First-principles data

[evGW@r2SCAN] SrPtO3 [Cmcm]: computed E_g (direct) = 3.344 eV
[LDA (VWN)] WRhPt [Imm2]: near-Fermi-level density of states (DOS, window half-width ≈ 0.2 eV) = 0.602 states/eV per atom, mean carrier speed at the Fermi energy = 5.634 10⁵ m/s
[r2SCAN+D3(BJ)] InAlTe3 [C2/m]: mass per unit volume = 5.184 g/cc, nearest-neighbor distance averaged over all atoms = 2.672 Å, a = 14.22 Å, b-axis length = 4.178 Å, c lattice constant = 11.37 Å, conventional-cell β = 95.69 deg
[r2SCANh] Ga3AlBP5 [R3m]: mean atomic volume = 18.6 A^3/atom
[r2SCAN] TiSi3O8 [Cmmm] (remark: without LO-TO splitting): ω_max(Γ) = 924 1/cm
[r2SCAN] InGa3Al2Sb6 [Pmm2]: lowest zone-centre optic mode frequency (negative when imaginary) = 40.22 1/cm, lattice thermal conductivity at 300 K, averaged over x, y and z = 18.61 W/(m·K), directionally averaged lattice thermal conductivity at 300 K without isotope scattering = 18.83 W/(m·K)
[r2SCAN] LiHTe [Ama2]: mass per unit volume = 3.189 g/cc, nearest-neighbor distance averaged over all atoms = 2.054 Å, a = 6.804 Å, b-axis length = 6.492 Å, c lattice constant = 6.391 Å, mean first-shell distance ⟨R⟩ for the Te site = 1.662 Å
[r2SCAN] tetragonal SrHfO3 [I4/mcm], -0.75% biaxial strain in the (110) plane: strain energy E_s = 1.955 meV/atom, mean in-plane stress σ_∥ (positive = tensile) = -3.095 GPa